Simulation summary

r2SCAN+rVV10 run on otherwise H-terminated 4H-SiC(0001) with bilayer steps, reaction PH2* → PH* + H* (decomposition of an adsorbed fragment; the group's H moves to a surface C atom that is two bonds from its site) at two neighbouring atoms of a step's edge (C-PH2 and bare C), 2.62 nm² cell finished: length of the new H-C bond in the product = 1.10 Å
r2SCAN+rVV10 run on silicon (100) surface, 2×1 dimer reconstruction, with one hydrogen atom on each dimer atom, reaction Si-H* + butanal → Si-(butanal·H)*, 1.18 nm² cell finished: length of the new H-C bond in the product = 1.10 Å, length of the new O-Si bond in the product = 1.65 Å
r2SCAN+rVV10 run on a-SiO2 (4.1 OH/nm²), reaction O-H* + IMe → O* and (IMe·H)* (IMe = 1,3-dimethylimidazol-2-ylidene), 1.45 nm² cell (remark: one patch of a glass that a learned potential made; the reference surface relaxed to a lower form; the slab has a lower form) finished: length of the new H-C bond in the product = 1.10 Å
r2SCAN+rVV10 run on AlN(0001) with every outermost Al atom capped, 75% by NH2 and 25% by NH3, reaction N-H* + Ru(PhEt)(Et-chd) → N-Ru(PhEt)(Et-chd·H)* (Ru(PhEt)(Et-chd) = (1-ethyl-1,4-cyclohexadiene)(ethylbenzene)ruthenium), 1.00 nm² cell (remark: includes a surface proton's move; the polar slab has an unscreened field) finished: length of the new H-C bond in the product = 1.19 Å, length of the new Ru-N bond in the product = 2.33 Å
r2SCAN+rVV10 run on amorphous HfO2 with 6.7 OH per nm², reaction O-H* + Ru(PhEt)(Et-chd) → O-Ru(PhEt)(Et-chd·H)* (Ru(PhEt)(Et-chd) = (1-ethyl-1,4-cyclohexadiene)(ethylbenzene)ruthenium), 1.19 nm² cell (remark: a structure isn't fully relaxed; one patch of a glass that a learned potential made) finished: length of the new H-C bond in the product = 1.09 Å, length of the new Ru-O bond in the product = 2.13 Å